Computed values

formula & space group & theory & remark & result \\
\hline
Sr2Ni3IrSn4 & P-4m2 & r²SCAN & - & net spin moment 0.05 μB per atom \\
NaPuO2(CO3) & P63/mmc & HSE & - & calculated band gap E$_g$ 4.53 eV \\
CuCo$_2$Fe$_3$(PO$_4$)$_6$ & R3 & r²SCAN+U & - & convex hull distance ΔE$_{hull}$ 84 meV/atom; ρ$_{calc}$ 3.62 g/cm3 \\
TiFeIrSn & F-43m & r²SCAN & - & ħω_p (intraband, unscreened) 2.95 eV; lowest plasmon energy 19.83 eV; absorptance averaged over the solar spectrum in the opaque limit 49 %; daylight transmission at 10 nm thickness 24 %; average interband ε₂ between 800 and 2500 nm 26 \\
Ba$_2$IrPtSn$_4$ & Amm2 & r²SCAN & - & Bader volume averaged over Ba sites 28.0 Å³; Bader volume averaged over Ir sites 26.6 Å³; Bader volume averaged over Pt sites 26.7 Å³; Bader volume averaged over Sn sites 27.0 Å³ \\
Ba2Cu4GeSb3 & P-4m2 & r²SCAN & metallic, and in good metals electrons carry most of the heat & bulk-to-shear modulus ratio 2.06; speed of longitudinal sound waves 3.88 km s⁻¹; v$_t$ 2.11 km s⁻¹; average sound speed v$_{avg}$ 2.35 km s⁻¹; θ$_D$ 247 K; amorphous limit of the lattice thermal conductivity 0.56 W/(m K) \\
Au$_7$GeBi$_2$ & P-4m2 & r²SCAN & - & Bader volume averaged over Au sites 20.8 Å³; Bader volume averaged over Ge sites 16.4 Å³; Bader volume averaged over Bi sites 24.1 Å³ \\
CsRbTiTe3 (cesium rubidium titanium telluride) & C2/m & r²SCAN + spin-orbit coupling & - & VB spin splitting 0.00 meV; spin-splitting coefficient α$_{VB}$ 0.00 eV Å; CB spin splitting 0.00 meV; coefficient α of the linear-in-k spin splitting in the conduction band 0.00 eV Å \\